Computed values

r²SCAN predicts that tetragonal InAgS2 (+2.25% equibiaxial strain in (001)) has a strain energy per atom of 3.068 meV atom⁻¹ and a mean in-plane stress (negative in compression) of 0.889 GPa. GFN1-xTB (tight binding) predicts that tetradymite-type Bi2Te2Se [R-3m] (+1.5% uniaxial strain along [1-100], other dimensions held) has a strain energy per atom of 1.693 meV atom⁻¹ and an applied uniaxial stress (σ > 0 for tension) of 1.214 GPa. MACE-MPA-0 (machine-learned potential) gives BaNiCu2 [R3m] (+1% biaxial strain in the (0001) plane) a strain energy per atom of 2.116 meV atom⁻¹ and a mean in-plane stress (negative in compression) of 1.535 GPa. SOGGA predicts that AgCuInGaSe4 [I-4] (+1% biaxial strain in the (100) plane) has a strain energy per atom of 0.821 meV atom⁻¹ and a mean in-plane stress (negative in compression) of 0.568 GPa. PBEsol predicts that rhombohedral CdCN2 [R-3m] (sheared by +1.2% between the [11-20] and [0001] axes) has a strain energy per atom of 0.070 meV atom⁻¹ and a tangential stress of 0.141 GPa. PET-OMat-S (machine-learned potential) gives CsCl-type InPd (+3.6% equibiaxial strain in (110), other strain components zero) a strain energy per atom of 29.59 meV atom⁻¹ and a mean in-plane stress (negative in compression) of 6.608 GPa. PBEsol gives monoclinic Al2In2BP5 [Cm] (-1.2% equibiaxial strain in (010)) a strain energy per atom of 3.382 meV atom⁻¹ and a mean in-plane stress (negative in compression) of -2.206 GPa. CHGNet 0.3.0+D3(BJ) (machine-learned potential) gives orthorhombic FeSi2 (-3% equibiaxial strain in (010), other strain components zero) a strain energy per atom of 33.04 meV atom⁻¹ and a mean in-plane stress (negative in compression) of -16.19 GPa. PBEsol predicts that monoclinic MoWY2Ge2C [Cm] (uniaxially strained by -1.5% along [001]) has a strain energy per atom of 1.982 meV atom⁻¹ and an applied uniaxial stress (σ > 0 for tension) of -2.181 GPa. PET-OMat-S (machine-learned potential) gives Rb2UBr6 [Fm-3m] (+3% biaxial strain in the (001) plane) a strain energy per atom of 2.322 meV atom⁻¹ and a mean in-plane stress (negative in compression) of 0.288 GPa. PBEsol predicts that tetragonal Ni2YbAs2 [I4/mmm] (+2% equibiaxial strain in (100), other strain components zero) has a strain energy per atom of 9.889 meV atom⁻¹ and a mean in-plane stress (negative in compression) of 4.846 GPa. r²SCAN predicts that orthorhombic TiLaNO2 [I212121] (+2% equibiaxial strain in (001)) has a strain energy per atom of 11.45 meV atom⁻¹ and a mean in-plane stress (negative in compression) of 7.525 GPa. PET-OMAD-S (machine-learned potential) predicts that monoclinic K2N2Cl [C2/m] (uniaxially strained by +1.5% along [100]) has a strain energy per atom of 0.300 meV atom⁻¹ and an applied uniaxial stress (σ > 0 for tension) of 0.276 GPa. vdW-DF2 gives trigonal Mo2WS2Te4 [P3m1] (+2% uniaxial deformation along [11-20], cell otherwise fixed) a strain energy per atom of 3.404 meV atom⁻¹ and an applied uniaxial stress (σ > 0 for tension) of 2.144 GPa. PET-OMat-S+D3(BJ) (machine-learned potential) gives TiSn2S3Se3 [R3] (+2% uniaxial strain along [11-20], other dimensions held) a strain energy per atom of 2.954 meV atom⁻¹ and an applied uniaxial stress (σ > 0 for tension) of 2.002 GPa. BLYP+D3 predicts that rhombohedral KClF6 [R-3m] (+1.6% equibiaxial strain in (11-20), other strain components zero) has a strain energy per atom of 2.040 meV atom⁻¹ and a mean in-plane stress (negative in compression) of 1.284 GPa. PET-OMAD-S+D3(BJ) (machine-learned potential) gives trigonal InSbSSe2 [P3m1] (uniaxially strained by +0.5% along [11-20]) a strain energy per atom of 0.142 meV atom⁻¹ and an applied uniaxial stress (σ > 0 for tension) of 0.391 GPa. PBEsol gives monoclinic La3AsS3 [P21/m] (uniaxially strained by +1.6% along [001]) a strain energy per atom of 1.602 meV atom⁻¹ and an applied uniaxial stress (σ > 0 for tension) of 1.148 GPa. r2SCAN+D3(BJ)-ATM predicts that Chevrel-phase Mo3Te4 (uniaxially strained by +2% along [0001]) has a strain energy per atom of 1.013 meV atom⁻¹ and an applied uniaxial stress (σ > 0 for tension) of 0.502 GPa. PET-OMat-S (machine-learned potential) predicts that NaCl3 [R-3m] (+1% uniaxial strain along [1-100], other dimensions held) has a strain energy per atom of 0.114 meV atom⁻¹ and an applied uniaxial stress (σ > 0 for tension) of 0.132 GPa. PET-OMat-S (machine-learned potential) predicts that Y3PdZn2 [P4/mmm] (+2.4% uniaxial strain along [001]) has a strain energy per atom of 2.795 meV atom⁻¹ and an applied uniaxial stress (σ > 0 for tension) of 1.604 GPa. r²SCAN gives tetragonal zircon BiVO4 [I41/amd] (+1.5% uniaxial strain along [001]) a strain energy per atom of 2.035 meV atom⁻¹ and an applied uniaxial stress (σ > 0 for tension) of 3.110 GPa. CHGNet 0.3.0 (machine-learned potential) predicts that layered perovskite MoSr2O4 [I4/mmm] (uniaxially strained by -1% along [001]) has a strain energy per atom of 0.456 meV atom⁻¹ and an applied uniaxial stress (σ > 0 for tension) of -0.952 GPa. MACE-MPA-0 (machine-learned potential) predicts that orthorhombic Ru3WZr2Si3 [Amm2] (-3% equibiaxial strain in (001)) has a strain energy per atom of 29.30 meV atom⁻¹ and a mean in-plane stress (negative in compression) of -10.98 GPa.